DFT results

According to PET-MAD-S 1.6 (machine-learned potential), LuNb2Al4 (I4/mmm) (+3% biaxial strain in the (001) plane, other dimensions held) has an energy difference ΔE with respect to the unstrained lattice of 25.89 meV/atom and an average in-plane stress (σxx + σyy)/2 (tensile > 0) of 7.363 GPa.
At the MEAM (force field) level, rhombohedral Pt₃Cu₄ (R3m, #160) (+1% biaxial strain in the (0001) plane) shows an energy difference ΔE with respect to the unstrained lattice of 2.350 meV/atom and an average in-plane stress (σxx + σyy)/2 (tensile > 0) of 2.716 GPa.
According to r2SCAN, La4AgS7 (C2/m) (+1.2% biaxial strain in the (010) plane) has an energy difference ΔE with respect to the unstrained lattice of 2.047 meV/atom and an average in-plane stress (σxx + σyy)/2 (tensile > 0) of 1.128 GPa.
According to MACE-MPA-0 (machine-learned potential), high-temperature La₂WO₆ (-2.25% biaxial strain in the (001) plane) has an energy difference ΔE with respect to the unstrained lattice of 10.03 meV/atom and an average in-plane stress (σxx + σyy)/2 (tensile > 0) of -4.669 GPa.
According to PET-OMat-S (machine-learned potential), rhombohedral Sc₄Ag₂MgAl (R-3m, #166) (+0.75% uniaxial strain along [11-20]) has an energy difference ΔE with respect to the unstrained lattice of 0.258 meV/atom and a stress along the uniaxial loading direction (positive for tension) of 0.542 GPa.
At the r2SCAN level, tetragonal Cd₂InVAs₄ (I-4, #82) (-0.75% biaxial strain in the (001) plane) shows an energy difference ΔE with respect to the unstrained lattice of 0.548 meV/atom and an average in-plane stress (σxx + σyy)/2 (tensile > 0) of -0.439 GPa.
According to MACE-MPA-0 (machine-learned potential), Ba2TlPCl2 (P-6m2) (+3% biaxial strain in the (0001) plane) has an energy difference ΔE with respect to the unstrained lattice of 9.520 meV/atom and an average in-plane stress (σxx + σyy)/2 (tensile > 0) of 1.311 GPa.
According to PET-OMat-S (machine-learned potential), tetragonal BaCu₂P₂ (I4/mmm, #139) (+1.2% biaxial strain in the (100) plane) has an energy difference ΔE with respect to the unstrained lattice of 2.067 meV/atom and an average in-plane stress (σxx + σyy)/2 (tensile > 0) of 1.457 GPa.
According to PBEsol, monoclinic Hg₃BiI₃ (Pm, #6) (-4.5% uniaxial strain along [010]) has an energy difference ΔE with respect to the unstrained lattice of 4.287 meV/atom and a stress along the uniaxial loading direction (positive for tension) of -0.657 GPa.
According to r2SCAN, tetragonal Y₃ZrRh₄ (P4/mmm, #123) (+1% biaxial strain in the (001) plane) (remark: doubtful) has an energy difference ΔE with respect to the unstrained lattice of 2.814 meV/atom.
At the PBEsol level, trigonal Mg₃Pd₄Ga₂ (P-3m1, #164) (+1.2% biaxial strain in the (0001) plane) (remark: doubtful) shows an energy difference ΔE with respect to the unstrained lattice of 3.285 meV/atom.
According to PET-OMat-S (machine-learned potential), Fe3CoNi8 (Cmmm) (+1.5% biaxial strain in the (001) plane) has an energy difference ΔE with respect to the unstrained lattice of 3.693 meV/atom and an average in-plane stress (σxx + σyy)/2 (tensile > 0) of 3.428 GPa.
According to PET-MAD-S 1.6 (machine-learned potential), monoclinic YAgSe₂ (C2/m, #12) (+3% biaxial strain in the (100) plane, other dimensions held) has an energy difference ΔE with respect to the unstrained lattice of 15.14 meV/atom and an average in-plane stress (σxx + σyy)/2 (tensile > 0) of 2.939 GPa.
At the PBEsol level, cubic Cs₂PtI₆ (Fm-3m, #225) (-0.75% biaxial strain in the (111) plane) shows an energy difference ΔE with respect to the unstrained lattice of 0.387 meV/atom and an average in-plane stress (σxx + σyy)/2 (tensile > 0) of -0.201 GPa.
At the MACE-MPA-0 (machine-learned potential) level, orthorhombic HfCoSi (Pnma, #62) (+1% biaxial strain in the (010) plane) shows an energy difference ΔE with respect to the unstrained lattice of 2.187 meV/atom and an average in-plane stress (σxx + σyy)/2 (tensile > 0) of 2.370 GPa.
According to r2SCAN, rhombohedral SrPd₄O₈ (R-3m, #166) (+1.5% biaxial strain in the (0001) plane) has an energy difference ΔE with respect to the unstrained lattice of 4.667 meV/atom and an average in-plane stress (σxx + σyy)/2 (tensile > 0) of 3.181 GPa.
According to MACE-MPA-0 (machine-learned potential), BaSeP2O8 (C2/m) (-4.5% biaxial strain in the (001) plane, other dimensions held) has an energy difference ΔE with respect to the unstrained lattice of 33.33 meV/atom and an average in-plane stress (σxx + σyy)/2 (tensile > 0) of -8.827 GPa.
At the PBEsol level, BaIrPtO6 (P312) (+1% biaxial strain in the (0001) plane, other dimensions held) (remark: doubtful) shows an energy difference ΔE with respect to the unstrained lattice of 2.629 meV/atom and an average in-plane stress (σxx + σyy)/2 (tensile > 0) of 2.962 GPa.
According to r2SCAN, monoclinic CaCdNb₄O₁₂ (C2/m, #12) (-1.5% uniaxial strain along [010]) has an energy difference ΔE with respect to the unstrained lattice of 1.734 meV/atom and a stress along the uniaxial loading direction (positive for tension) of -2.729 GPa.
According to rev-vdW-DF2, hexagonal SnSSe (P6₃mc, #186) (+1% biaxial strain in the (0001) plane) has an energy difference ΔE with respect to the unstrained lattice of 1.839 meV/atom and an average in-plane stress (σxx + σyy)/2 (tensile > 0) of 1.210 GPa.
At the EAM (force field) level, cubic Mo₁₅Co (Pm-3m, #221) (+1.5% uniaxial strain along [111]) shows an energy difference ΔE with respect to the unstrained lattice of 2.950 meV/atom and a stress along the uniaxial loading direction (positive for tension) of 4.013 GPa.
According to MACE-MPA-0 (machine-learned potential), orthorhombic VPtGa (Cmcm, #63) (-4.5% uniaxial strain along [010], other dimensions held) has an energy difference ΔE with respect to the unstrained lattice of 30.29 meV/atom and a stress along the uniaxial loading direction (positive for tension) of -16.18 GPa.
According to PET-MAD-S 1.6 (machine-learned potential), orthorhombic CdHg₄Se₃STe (C222₁, #20) (-1% biaxial strain in the (010) plane) has an energy difference ΔE with respect to the unstrained lattice of 0.708 meV/atom and an average in-plane stress (σxx + σyy)/2 (tensile > 0) of -0.363 GPa.
According to r2SCAN, tetragonal La₂NiGa₁₀ (I4/mmm, #139) (+1% biaxial strain in the (100) plane) (remark: doubtful) has an energy difference ΔE with respect to the unstrained lattice of 0.952 meV/atom.
According to r2SCAN, orthorhombic CdHgSSe (Ima2, #46) (+1% biaxial strain in the (001) plane) has an energy difference ΔE with respect to the unstrained lattice of 0.623 meV/atom and an average in-plane stress (σxx + σyy)/2 (tensile > 0) of 0.398 GPa.
At the PET-OMat-S (machine-learned potential) level, orthorhombic In₂TeS (Ima2, #46) (+1.2% biaxial strain in the (001) plane) shows an energy difference ΔE with respect to the unstrained lattice of 1.070 meV/atom and an average in-plane stress (σxx + σyy)/2 (tensile > 0) of 0.459 GPa.
At the MACE-MPA-0 (machine-learned potential) level, Sc2GaAlN4 (I-4) (+3% uniaxial strain along [110]) shows an energy difference ΔE with respect to the unstrained lattice of 3.783 meV/atom and a stress along the uniaxial loading direction (positive for tension) of 2.913 GPa.
At the r2SCAN level, tetragonal YTi₂N₃ (I4/mmm, #139) (+2% biaxial strain in the (001) plane) shows an energy difference ΔE with respect to the unstrained lattice of 12.39 meV/atom and an average in-plane stress (σxx + σyy)/2 (tensile > 0) of 8.738 GPa.
At the optB88-vdW level, rhombohedral Ge₂STe (R3m, #160) (+0.75% biaxial strain in the (0001) plane) shows an energy difference ΔE with respect to the unstrained lattice of 0.752 meV/atom and an average in-plane stress (σxx + σyy)/2 (tensile > 0) of 0.625 GPa.
According to r2SCAN+D3(BJ), orthorhombic Mo₂VReS₈ (Imm2, #44) (+2.4% biaxial strain in the (010) plane) has an energy difference ΔE with respect to the unstrained lattice of 17.00 meV/atom and an average in-plane stress (σxx + σyy)/2 (tensile > 0) of 6.353 GPa.
According to r2SCAN, orthorhombic TiTa₂Ge₆ (C222, #21) (+1.6% uniaxial strain along [001]) (remark: doubtful) has an energy difference ΔE with respect to the unstrained lattice of 4.120 meV/atom.
According to PBEsol, trigonal Ge₆SSe₃Te₂ (P3m1, #156) (+1% biaxial strain in the (0001) plane) has an energy difference ΔE with respect to the unstrained lattice of 1.388 meV/atom and an average in-plane stress (σxx + σyy)/2 (tensile > 0) of 1.082 GPa.